First-principles data

Crystal & System & Theory & Remark & Result \\
\hline
0.5 ML O(3-fold hollow)/Mo(110)-(2×1) & surface Mo atom (bonded to O and 10 Mo, and to 2 C of the adsorbate; 1.1 Å below the adsorbate-free surface's top heavy atom; one of 2 alike) beside intact adsorbed 3-hexyne, 0.89 nm⁻² coverage & RPBE ΔSCF on r2SCAN+rVV10 geometries & its lab check passed, but had no case like this; a bond of the surface opens & Mo 3d5/2 core-level binding energy relative to EF (calibrated against one experimental peak) 228.15 eV; Mo 3d5/2 core-level shift with respect to the substrate line 0.26 eV \\
Ru(0001) (clean surface) & Mo atom (in C12H10Mo; bonded to 10 C, and to 2 Ru of the surface) of reacted Mo(C6H6)2 (split into C12H10Mo (on Ru) and 2 × H (on Ru)), 0.99 nm⁻² coverage & r2SCAN ΔSCF on r2SCAN+rVV10 geometries & its lab check passed, but had no case like this; its calibration, in a metal, may not carry over; other products may be lower; less sure for a transition metal in a compound & Mo 3d5/2 core-level binding energy relative to EF (calibrated against one experimental peak) 227.93 eV \\